an O vacancy with added 2 F near the interface of orthorhombic Hf0.5Zr0.5O2(100) on amorphous SiO2 (0.3 Å into the orthorhombic Hf0.5Zr0.5O2 from interface 1) was studied in HSE06 hybrid DFT (remark: one site in one model; this method missed its lab check), where its transition level above valence band of orthorhombic Hf0.5Zr0.5O2 (+1/0) equals 1.11 eV.